Simulation summary

Task: estimate the ωB97M-V/C-PCM//B3LYP-D4 result for Ge-Si bond oxidation in an aqueous medium with H2SO5 as the oxidizing agent (SiGe represented by a GeH(SiH3)(OH)-SiH3 cluster) (one-step oxidation by 1 molar preassociated etchant with 3 added explicit waters) (remark: this method missed its lab check; the change with temperature is unreliable; ωB97M-V's barriers for Ge and SiGe are far above those from measured etch rates).
Answer: log10 of the per-bond transition state theory rate in s⁻¹ at 80 °C with 1 M preformed etchant complex -1.3 and log10 of the per-bond transition state theory rate in s⁻¹ at 130 °C with 1 M preformed etchant complex -0.8

Q: What does r²SCAN give for Mn diffusion along the Σ27 (115)[1-10] symmetric tilt grain boundary in fcc Cu (remark: this method missed its lab check; may depend on the cell's width)?
A: The migration energy of the Mn interstitial or interstitialcy along [55-2] is 1.17 eV.

Q: What does GGA-PBEsol give for the band of the symmetric In-O stretch of OH bonded to In and Zr (mixed with the Zr-O stretch of OH bonded to In and Zr; antisymmetric Zn-O stretch of O bonded to two Zn and Zr; one mode per cell) at the reacting site after the step O-ZrCl3* + H2O → O-ZrCl2(OH)* + HCl (earlier: ZrCl4 binds at O-H and loses Cl as HCl) on amorphous InGaZnO4 with 6.9 OH per nm² (1.2 nm² cell) (remark: one small patch, and a learned potential made the glass; other bonds also changed, which the equation doesn't show; the product may have lower forms)?
A: The mean length of the bonds involved in the stretch is 2.197 Å.

Task: estimate the ωB97M-V//r2SCAN+rVV10 result for SiH3(NiPr2) adsorption on OH- and H-covered Ge(100)-2×1, one OH and one H per dimer, all OH on the same side of the row (coverage 0.78 per nm², reacted: split into SiC6H17NO (with OH from the surface, unbound) and H (on Ge), 1 Si-H bond opened) (remark: not checked against measurements; other products may be lower).
Answer: reactive adsorption energy from the gas (negative if exothermic) -1.69 eV